{"compound": "InGaZnO4 (amorphous, quench rate = 270 K/ps)", "system": "O atom (bonded to 1 In and 2 Ga at 1.90 to 2.08 Å), defect-free, quenched sample 4", "method": "LAK on r2SCAN geometries", "remark": "such values missed their lab check; a learned potential made the glass", "quadrupole coupling C_Q of ¹⁷O [MHz]": 4.66}